DFT results

compound & symmetry & system & theory & remark & result \\
\hline
antimony interstitial in amorphous AlN & - & charge: +1, configurational average over supercells & DFT (r2SCAN) & a learned potential made the glass & q_Bader(Sb) at the starting point of migration 0.30 e; net spin moment at the start of migration 0.0 μB; d_min(Sb–X), X = any atom, migration initial state 2.12 Å; E_strain of the glass (initial state of migration) 3.40 eV \\
zinc-blende GaSb & F-43m & Ga on Sb's site next to a vacancy of Sb, charge -1, atom: Sb with 4 Ga at 2.65 to 2.68 Å, 4.3 Å from the defect & DFT (r2SCAN) & - & Sb Bader charge q (ground state) -0.32 e; Bader charge difference Δq of Sb (defective minus pristine crystal) -0.01 e \\
α-cristobalite SiO2(101) with 4.9 single silanols per nm² & - & Sb atom (in C6H18SbSi2Zn; bonded to Zn and 2 Si) of the adsorbed product of the step O-ZnCl* + Sb(SiMe3)3 → O-Zn(Sb(SiMe3)2)* + SiMe3Cl (earlier: ZnCl2 binds at O-H and loses Cl as HCl), coverage 0.61 per nm² & r2SCAN on r2SCAN+rVV10 geometries & the product may have lower forms & ground-state q_Bader(Sb) -0.49 e; atoms-in-molecules (AIM) charge on Sb with the core vacancy present and its charge counted -0.64 e; screening electrons gained by the adsorbate with the core hole (Bader count, which overstates charge transfer) 0.14 \\
Nb (niobium) & Im-3m & substitutional antimony atom & DFT (r2SCAN) & - & partial charge on antimony from Bader analysis -1.09 e; magnetic moment on the Sb atom 0 μB; minimum Sb-Nb distance 2.94 Å \\
W (tungsten) & Im-3m & vacancy-mediated migration of antimony, substitutional on the W site, paired with V_W & DFT (r2SCAN) & - & Bader charge on Sb at the saddle point -0.34 e; μ(Sb) at the transition state 0 μB; defect relaxation volume in the saddle-point configuration -1.1 Å^3; nearest antimony-tungsten distance at the transition state 2.76 Å \\
Sb on Ni's site in amorphous Ni55W45 & - & mean over sites & DFT (r2SCAN) & a learned potential made the glass & Bader partial charge of antimony -0.08 e; volume of the Bader basin of Sb 16.9 Å^3; local magnetic moment of Sb 0 μB; minimum interatomic distance to Sb 2.42 Å \\
WC (tungsten carbide) & P-6m2 & antimony at the tungsten position & DFT (r2SCAN) & - & partial charge on antimony from Bader analysis 1.33 e; magnetic moment on the Sb atom 0 μB; V_rel 4.9 Å^3; minimum Sb-C distance 2.32 Å; minimum Sb-W distance 2.86 Å \\